1. cubic Ge in #227, Bi dopant on the Ge lattice site at the Shockley partial with 90° between its line and Burgers vector, Burgers vector 1/6⟨112⟩, line along ⟨110⟩, glide plane (111), core structure: glide set, with the double-period reconstruction, one defect per 16.1 Å of line: r2SCAN nearest-neighbor distance of Bi in bulk, q = +1 2.70 Å, q_Löwdin(Bi), bulk, defect charge +1 0.35 e